AuCu₅Sn₄ in P1, neutral Cu interstitial (Cuᵢ), 30-atom supercell | DFT (LDA) | density of states within about 0.4 eV of the Fermi level 0.317 states/eV per atom
B2 RhAl in Pm3̄m, Ru replacing Al (Ru_Al), 3.12% Ru-doped | DFT-HSE06 | density of states within about 0.4 eV of the Fermi level 0.213 states/eV per atom
LaYMn₄Si₄ in P4/mmm | DFT-HSE06 | density of states within about 0.4 eV of the Fermi level 0.351 states/eV per atom | spin polarisation near the Fermi level -32.08 % | largest spin moment on one atom 3.808 μB
Sc₂Rh₅GaB₂ in P4/mbm, C replacing B (C_B), 1 out of 8 | DFT-PBEsol | density of states within about 0.4 eV of the Fermi level 0.285 states/eV per atom